Calculated properties

| crystal | space group | case | functional | remark | result |
|---|---|---|---|---|---|
| AlB₂ (aluminium diboride) | #191 | +2% uniaxial strain along [1-100], other dimensions held | GW (G₀W₀@PBEsol) | - | density of states within about 0.2 eV of the Fermi level 0.117 states/eV per atom |
| GePtS2Te2 | P-3m1 | - | DFT-LDA | - | density of states within about 0.2 eV of the Fermi level 0.594 states/eV per atom |
| Ru-Ni-Cu compound Ru₄NiCu₅ | #156 | - | HSE06 hybrid DFT | - | density of states within about 0.2 eV of the Fermi level 0.625 states/eV per atom |
| iron scandium nitride Fe₆Sc₂N | #123 | - | PBEsol+SOC | - | density of states within about 0.2 eV of the Fermi level 0.765 states/eV per atom; largest spin moment on one atom 2.001 μB; largest orbital moment on one atom, in size 0.062 μB |
| Sc-Cu-Hg compound Sc₃Cu₂Hg | #123 | - | HSE06 hybrid DFT | - | density of states within about 0.2 eV of the Fermi level 0.460 states/eV per atom |
| strontium copper oxide SrCu₂O₃ | #65 | - | DFT (PBEsol) | - | density of states within about 0.2 eV of the Fermi level 0.312 states/eV per atom |
| hafnium tantalum carbide HfTa₂C | #65 | +3% uniaxial strain along [100], other dimensions held | DFT-LDA | - | density of states within about 0.2 eV of the Fermi level 0.556 states/eV per atom; mean Fermi velocity 3.924 10⁵ m/s |
| Al2HfVN4 | R3m | - | r2SCAN meta-GGA | - | density of states within about 0.2 eV of the Fermi level 0.219 states/eV per atom |
| Ag-In-Bi compound AgIn₆Bi | #123 | - | DFT (PBEsol) | - | density of states within about 0.2 eV of the Fermi level 0.418 states/eV per atom |
| barium aluminum bismuth antimonide Ba₆AlBiSb | #174 | - | vdW-DF | - | density of states within about 0.2 eV of the Fermi level 0.939 states/eV per atom |
| yttrium manganese iron silicide Y₂Mn₃FeSi₄ | #115 | - | DFT (PBEsol) | - | density of states within about 0.2 eV of the Fermi level 0.496 states/eV per atom; spin polarisation near the Fermi level -12.90 %; largest spin moment on one atom 1.980 μB |
| PtCoGeSi | #99 | - | rSCAN | - | density of states within about 0.2 eV of the Fermi level 0.584 states/eV per atom; mean Fermi velocity 3.282 10⁵ m/s |
| Ti4FeRh | P4/mmm | -1% uniaxial strain along [110] | WC | - | density of states within about 0.2 eV of the Fermi level 0.855 states/eV per atom |
| Ta-Al compound Ta₅Al | #12 | at 9 GPa | r2SCAN meta-GGA | - | density of states within about 0.2 eV of the Fermi level 0.706 states/eV per atom |
| fcc Ir | Fm-3m | - | DFT-LDA | - | density of states within about 0.2 eV of the Fermi level 0.869 states/eV per atom; mean Fermi velocity 8.236 10⁵ m/s |
| Mo2Au | I4/mmm | at 15 GPa | r2SCAN meta-GGA | - | density of states within about 0.2 eV of the Fermi level 0.639 states/eV per atom; mean Fermi velocity 6.038 10⁵ m/s |
| niobium chromium aluminum carbide NbCr₃Al₂C₂ | #156 | - | SCAN | - | density of states within about 0.2 eV of the Fermi level 0.640 states/eV per atom |
| hafnium iridium iron boride HfIrFeB₂ | #119 | - | r2SCAN meta-GGA | - | density of states within about 0.2 eV of the Fermi level 0.582 states/eV per atom |
| Ge2W | I4/mmm | - | r2SCAN meta-GGA | - | density of states within about 0.2 eV of the Fermi level 0.208 states/eV per atom; mean Fermi velocity 4.689 10⁵ m/s |
| Ta-Pt compound TaPt | #221 | - | PBEsol+SOC | - | density of states within about 0.2 eV of the Fermi level 1.389 states/eV per atom |
| PbSrCrSnO₆ | #216 | on the lattice of BaSrCrSnO6 | r2SCAN meta-GGA | doubtful: the average over energy may be far from the value at the Fermi level itself, and can even change the other way | density of states within about 0.2 eV of the Fermi level 0.425 states/eV per atom |
| Ti-Ir compound Ti₃Ir | #71 | - | DFT-LDA | - | density of states within about 0.2 eV of the Fermi level 1.092 states/eV per atom; mean Fermi velocity 2.702 10⁵ m/s |
| Au-In-Sn compound AuInSn | #12 | - | TM | - | density of states within about 0.2 eV of the Fermi level 0.439 states/eV per atom |
| Sc4Ir2Zn | R-3m | - | DFT (PBEsol) | - | density of states within about 0.2 eV of the Fermi level 0.703 states/eV per atom |